AuCu2(110) surface (I4/mmm, no. 139) (8.6 Å slab) was studied in r2SCAN+SOC, where its theoretical E_gap equals 0.00 eV.